Computed values

compound, system, theory, distance from the Zr solute to the nearest Cu atom [Å], net atomic charge of the Zr solute (Bader) [e], zirconium solute atomic volume from Voronoi analysis [Å3]
Zr solute at the Σ13 (320)/[001] symmetrical tilt grain boundary of fcc Cu, "most stable solute configuration, Γ = 1/0.69 atoms/nm²", r²SCAN, 2.73, 1.61, 14.9